Calculations on Ti<sub>4</sub>N<sub>3</sub> (R-3m, No. 166) with r2SCAN yield a real part ε<sub>1</sub> of the complex permittivity for 633 nm light of -7.2 and an imaginary part of the relative permittivity at 633 nm of 15.

Calculations on Ti<sub>5</sub>RuRh<sub>4</sub> (P4/mmm, No. 123) with r2SCAN yield a real part ε<sub>1</sub> of the complex permittivity for 633 nm light of 7.4 and an imaginary part of the relative permittivity at 633 nm of 16.